## first transition state in the aqueous cleavage of the Si-Cl bond of Si(SiH3)3-Cl (a cluster model of silicon after a halogen's etch) by acid hydrolysis with H3O⁺, 4 further explicit waters, etchant at 1 mol/L, associative path; at this point: Si-O forms
B3LYP-D4/C-PCM results
Si-Cl bond distance (bond to the leaving group): 2.250 Å
magnitude of the imaginary wavenumber: 64 cm⁻¹
length of the partially formed Si-O bond: 2.399 Å
angle between the incoming and leaving groups at the reaction center: 177 degrees

## reactant complex (RC) for the ligand-exchange reaction RhCl₃ + SiH₂Cl₂ → RhHCl₂ + SiHCl₃ in the gas phase, multiplicity: singlet
ωB97X-D3(BJ) results
separation of the silicon and chlorine atoms between which the reaction forms a bond: 3.04 Å
Mayer bond order of the new Si–Cl bond made by the reaction: 0.07